Calculated properties

1. (100)-oriented ZrTiSi2 surface (Pmn2_1), film 7.4 angstroms in thickness: DFT (PBEsol) E_vac − EF 3.79 eV
2. InP (P4/nmm), sheet, 2 layers: PBE+D3(BJ) E_vac − EF 5.61 eV; vs experiment: InP (zincblende, F-43m): work function = 4.65 eV (5e+15 carriers per cm³, 300 K, n-type, photoemission)